First-principles data

compound	space group	system	method	remark	result
MoC (molybdenum monocarbide)	P-6m2	vacancy-assisted Si migration, C-site substitutional–vacancy pair, vacancy also on the C site	r²SCAN	not checked against measurements; activation energies built on it missed their lab check	migration barrier within the (001) plane 2.58 eV; upper-bound activation energy for migration in three dimensions 5.05 eV; energy of the highest solute–vacancy exchange transition state above the lowest-energy solute–vacancy pair 1.75 eV
amorphous oxide of In and Ga in the atomic ratio 1:2	-	Ga atom (bonded to 4 O at 1.84 to 1.88 Å), pristine structure from quench run 5	r2SCAN with semicore states	such values missed their lab check; a learned potential made the glass; the sign means little, as η is near 1	nuclear quadrupole coupling constant C_Q of ⁷¹Ga -15.6 MHz
amorphous oxide of Ga and Zn in the atomic ratio 1:2	-	O atom (of a hydroxyl; neighbours Ga at 1.87 Å (which has 4 O), Zn at 2.08 Å (4 O), Zn at 2.20 Å (4 O); H at 0.974 Å; 0.97 Å from the defect) at interstitial H (charge +1; as a hydroxyl; nearest metals Zn at 2.5 Å, Ga at 2.5 Å, Zn at 2.6 Å, Zn at 2.9 Å and Zn at 3.1 Å)	LAK on r2SCAN geometries	such values missed their lab check; a learned potential made the glass	¹⁷O QCC (C_Q) -6.59 MHz; electric field gradient asymmetry parameter 0.32
vitreous In2O3	-	reaction In-O + H2S → In-SH + H-O of one molecule with one In-O bond, for one representative 2.15 Å In–O bond, attacked In coordinated by 6 O, leaving O by 3 In, at 90° and 119° to the breaking bond	r2SCAN+rVV10	a learned potential made the glass; other bonds change too; the molecule falls apart with no barrier	zero-point energy correction to the reaction energy (relative to the free gas and the empty glass) 0.22 eV
monoclinic zirconium oxide	P21/c	nearest-neighbor Cl_O–Hf_Zr pair, charge 0, spin 1/2, on the O site with 3 Zr at a mean 2.09 Å, about C1 symmetry, nucleus: Hf with 6 O at 2.03 to 2.34 Å and 1 Cl at 2.42 Å, part of the defect, 4.63 Å from the atom with the most spin	DD-PBE0 on HSE06 geometries	-	Voronoi atomic spin population ρ 0.001 electrons
S migration (outward) at CoSi2(111) (Si termination)	-	2.0 S/nm², most stable site at 2.58–5.16 Å depth → most stable site at depth ≤ 2.58 Å	r2SCAN+rVV10 on rescaled rev-vdW-DF2 geometries	not checked against measurements; the thin clean slab is slightly more stable with its upper planes slid; metastable, as a structure with a displaced host atom lies over 1 eV lower; the saddle leads to a state with a displaced host atom; not the effective barrier, as the route passes a lower minimum that would trap the atom	transition-state energy relative to the initial state, excluding zero-point energy 0.19 eV
aqueous cleavage of the Zn-O bond of Zn(OH)(H2O)2-OZn(OH)(H2O)2 (a cluster model of an oxide of In, Ga, Zn or Sn, such as IGZO or ITO) by Cl⁻	-	microsolvated by 3 extra waters, 1 mol/L etchant, metal binds the entering ligand first	LC-ωPBE-D3(BJ)/SMD//B3LYP-D4	this method missed its lab check; includes the metal's uptake of water; the metal may hold too few waters; forms with a further bridge, which can be much lower, were left out	ΔG(separated reactants → reactant complex) at 25 °C -11.5 kJ/mol; Gibbs free energy of the intermediate (bond intact, new non-water ligand on the metal) relative to the separated reactants at 25 °C -33.2 kJ/mol
reaction of Ru(cymene)(chd) with CH3 in the gas phase to form Ru(cyclo[C(C(CH3)2)CHCHC(CH3)CHCH])(chd) + CH4	-	chd: 1,3-cyclohexadiene, cymene: p-cymene	transition-state theory with Eckart tunneling on PBE0-D3(BJ)//ωB97X-D3(BJ)	not checked against measurements	log10(k_∞/cm³ molecule⁻¹ s⁻¹) at 100 °C -15.3; log10(k_∞/cm³ molecule⁻¹ s⁻¹) at 200 °C -15.0; log10(k_∞/cm³ molecule⁻¹ s⁻¹) at 300 °C -14.7; log10(k_∞/cm³ molecule⁻¹ s⁻¹) at 400 °C -14.4
gallium aluminum antimonide GaAlSb2	P-4m2	W_Ga, ordered alloy	r2SCAN+rVV10	this charge state isn't settled	Bader charge of the W atom in charge state 0 0.50 e
(CH3)2NNH2(ads) → N(CH3)2(ads) + NH2(ads) on Rh(111) at an acac precoverage of 1.9 nm⁻²	-	1.57 nm² cell, acac: acetylacetonate	harmonic transition-state theory on RPBE//rev-vdW-DF2	may be too fast, as any rise to the separated fragments isn't counted	200 °C forward rate constant, log10(k/s⁻¹) 10.4; 300 °C forward rate constant, log10(k/s⁻¹) 11.3; 400 °C forward rate constant, log10(k/s⁻¹) 11.9
gaseous GeCl3I	-	name: trichloroiodogermane	G0W0@ωB97X-D3(BJ)//ωB97X-D3(BJ)	-	E_B of occupied level 1 (numbered from the HOMO, degenerate levels grouped) 10.6 eV; E_B of occupied level 2 (numbered from the HOMO, degenerate levels grouped) 11.9 eV; E_B of occupied level 3 (numbered from the HOMO, degenerate levels grouped) 12.1 eV; E_B of occupied level 4 (numbered from the HOMO, degenerate levels grouped) 12.3 eV; E_B of occupied level 5 (numbered from the HOMO, degenerate levels grouped) 12.8 eV; E_B of occupied level 6 (numbered from the HOMO, degenerate levels grouped) 14.1 eV
CoAl (cobalt monoaluminide)	Pm-3m	under (123)[-1-11] shear, all other stress components relaxed	RPBE	-	Cauchy shear stress at 1.4% shear strain 1.13 GPa; Cauchy shear stress at 3.5% shear strain 2.62 GPa; Cauchy shear stress at 7% shear strain 4.77 GPa; Cauchy shear stress at 10.5% shear strain 6.61 GPa; Cauchy shear stress at 14% shear strain 8.17 GPa; Cauchy shear stress at 17.5% shear strain 9.25 GPa
Ba-substituted m-phase HfO2 (P21/c) with a Ba cation fraction of 6.25% and a compensating O-vacancy fraction of 3.12%	-	in-plane cell vectors of the polar phase's (001) plane scaled by -2% biaxial strain, own orientation of lowest energy, one special quasi-random Hf30Ba2O62 cell	GGA-PBEsol	not checked against measurements; the monoclinic phase is strongly distorted	relative energy with respect to the ferroelectric Pca2_1 film 6.8 meV per formula unit
exchange reaction ReCl5(g) + SiH2Cl2(g) → ReHCl4(g) + SiHCl3(g)	-	-	ωB97M-V//ωB97X-D3(BJ)	not checked against measurements; strong spin-orbit coupling is left out	298 K reaction enthalpy -40.2 kJ/mol; reaction free energy ΔG at 100 °C and 1 bar -45.3 kJ/mol; reaction free energy ΔG at 200 °C and 1 bar -46.6 kJ/mol; reaction free energy ΔG at 300 °C and 1 bar -47.9 kJ/mol; reaction free energy ΔG at 400 °C and 1 bar -49.2 kJ/mol
reaction Al(CH3CH(CH2)CH3)(acac)* → Al(acac)* + CH3CH(CH2)CH3* on Al-terminated NiAl(100)	-	acac: acetylacetonate	harmonic transition-state theory on rev-vdW-DF2	this method missed its lab check on barriers	200 °C forward rate constant, log10(k/s⁻¹) -2.0; 300 °C forward rate constant, log10(k/s⁻¹) 0.6; 400 °C forward rate constant, log10(k/s⁻¹) 2.4; log10 of the backward rate constant in site⁻¹ s⁻¹ at 300 °C and unit coverages 3.2
2×1-reconstructed Si(001) with rebonded SB steps, otherwise H-terminated	-	reaction SiH2CH3* + H* → SiH2* + CH4(g) (elimination from an adsorbed fragment; the group's CH3 leaves with the other site's H) at two neighbouring rebonded atoms at a step's foot (Si-SiH2CH3 and Si-H), lateral cell area of 4.73 nm²	r2SCAN+rVV10	not checked against measurements	barrier height with respect to the start of the path 2.95 eV